Computed values

NbMo2 in P-3m1, No. 164, +3.6% biaxial (0001) strain at constant perpendicular cell length by r²SCAN -> avg. NN distance rNN 2.790 angstrom, shortest Mo nearest-neighbour distance 2.790 angstrom, longest Mo bond length in the first coordination shell 2.858 angstrom
Sn2Ge2Se3Te in Pm, +3.38% shear strain between [010] and [001] by rev-vdW-DF2 -> avg. NN distance rNN 2.685 angstrom, shortest Te nearest-neighbour distance 2.769 angstrom, longest Te bond length in the first coordination shell 2.959 angstrom
ordered PdTe0.5Se0.5 in P-6m2, No. 187, using the Cu2TeSe cell parameters by PBEsol -> avg. NN distance rNN 2.447 angstrom, first-shell ⟨d⟩ at the Pd site 2.461 angstrom
Cr3Se4, sheet, uniaxially strained by +2% along a shortest lattice vector, transverse dimensions unchanged by PBEsol -> avg. NN distance rNN 2.498 angstrom, thickness t measured between outermost atomic centres 8.928 angstrom, shortest Se nearest-neighbour distance 2.435 angstrom, longest Se bond length in the first coordination shell 2.689 angstrom
SnS, sheet by LDA -> avg. NN distance rNN 2.672 angstrom, thickness t measured between outermost atomic centres 2.366 angstrom, a-axis length 4.792 angstrom, ⟨d⟩ from the S site to its 4 NNs 2.672 angstrom
La2MnSb4 in P-4m2, No. 115, +5.4% [100]/[001] shear strain by PBEsol -> avg. NN distance rNN 2.887 angstrom, shortest Sb nearest-neighbour distance 2.558 angstrom, longest Sb bond length in the first coordination shell 3.435 angstrom
rock salt LiCl, -2% (001) biaxial strain by r²SCAN (remark: doubtful) -> avg. NN distance rNN 2.490 angstrom, shortest Li nearest-neighbour distance 2.490 angstrom, longest Li bond length in the first coordination shell 2.587 angstrom, out-of-plane strain normal to (001) 1.803 %
Sr2TiMnO6 in Fm-3m, No. 225, +3.6% [001]/[110] shear strain by LDA -> avg. NN distance rNN 2.029 angstrom, shortest Sr nearest-neighbour distance 2.646 angstrom, longest Sr bond length in the first coordination shell 2.725 angstrom
TaWC2 in R-3m, No. 166, -4.5% biaxial (10-10) strain at constant perpendicular cell length by PBE -> avg. NN distance rNN 2.127 angstrom, shortest W nearest-neighbour distance 2.122 angstrom, longest W bond length in the first coordination shell 2.171 angstrom
CrMn2Sn in Fm-3m, on the lattice of WMn2Sn by PBE (remark: doubtful) -> avg. NN distance rNN 2.638 angstrom, ⟨d⟩ from the Cr site to its 8 NNs 2.638 angstrom
ZnSiO3 in Cm, No. 8, +2% biaxial (001) strain at constant perpendicular cell length by PBEsol -> avg. NN distance rNN 1.753 angstrom, shortest Zn nearest-neighbour distance 1.841 angstrom, longest Zn bond length in the first coordination shell 2.175 angstrom
ZrMoN2 in R-3m, +2.25% shear strain between [0001] and [11-20] by PBE -> avg. NN distance rNN 2.207 angstrom, shortest Zr nearest-neighbour distance 2.220 angstrom, longest Zr bond length in the first coordination shell 2.256 angstrom
Mo4S3Te5 in Pm, +3% biaxial strain in the (001) plane, other dimensions held by PBE+D3(BJ) -> avg. NN distance rNN 2.549 angstrom, shortest Mo nearest-neighbour distance 2.403 angstrom, longest Mo bond length in the first coordination shell 2.746 angstrom
WNbP2Cl2 in P-6m2, No. 187, using the WCrP2Cl2 cell parameters by rev-vdW-DF2 -> avg. NN distance rNN 2.538 angstrom, ⟨d⟩ from the Nb site to its 6 NNs 2.565 angstrom
InBeN in P21/c, No. 14, using the LiBeN cell parameters by PBEsol -> avg. NN distance rNN 1.723 angstrom, ⟨d⟩ from the In site to its 11 NNs 2.436 angstrom
CaCO3 in Pnma, No. 62, +2.4% biaxial (001) strain at constant perpendicular cell length by r²SCAN -> avg. NN distance rNN 1.516 angstrom, shortest O nearest-neighbour distance 1.286 angstrom, longest O bond length in the first coordination shell 1.299 angstrom
ordered In0.5Ga0.5Sb in P3m1, No. 156, using the InAlSb2 cell parameters by PBEsol -> avg. NN distance rNN 2.709 angstrom, ⟨d⟩ from the Ga site to its 4 NNs 2.700 angstrom
CrN in P-6m2, No. 187, +1.12% [1-100]/[11-20] shear strain by PBE -> avg. NN distance rNN 2.015 angstrom, shortest N nearest-neighbour distance 2.015 angstrom, longest N bond length in the first coordination shell 2.025 angstrom
IrIn6Si2O8 in Fm-3m, No. 225, using the IrIn6Ge2O8 cell parameters by PBE -> avg. NN distance rNN 2.006 angstrom, ⟨d⟩ from the Si site to its 4 NNs 1.686 angstrom
ordered In0.5Al0.5P0.5Sb0.5 in R3m, No. 160, using the InGaPSb cell parameters by PBE -> avg. NN distance rNN 2.509 angstrom, ⟨d⟩ from the Al site to its 4 NNs 2.589 angstrom
CoNiCu in P3m1, No. 156, -2.4% uniaxial deformation along [11-20], cell otherwise fixed by PBE -> avg. NN distance rNN 2.443 angstrom, shortest Co nearest-neighbour distance 2.443 angstrom, longest Co bond length in the first coordination shell 2.562 angstrom
TiSO5 in Pnma, No. 62, +2% uniaxial deformation along [010], cell otherwise fixed by PBEsol -> avg. NN distance rNN 1.565 angstrom, shortest O nearest-neighbour distance 1.463 angstrom, longest O bond length in the first coordination shell 1.797 angstrom
SnSiGe2 in Pm, +1.5% biaxial strain in the (100) plane, other dimensions held by r²SCAN -> avg. NN distance rNN 2.481 angstrom, shortest Sn nearest-neighbour distance 2.588 angstrom, longest Sn bond length in the first coordination shell 2.679 angstrom
BaZrGe2 in Pmn21, No. 31, +2% uniaxial deformation along [010], cell otherwise fixed by LDA -> avg. NN distance rNN 2.771 angstrom, shortest Ge nearest-neighbour distance 2.604 angstrom, longest Ge bond length in the first coordination shell 3.241 angstrom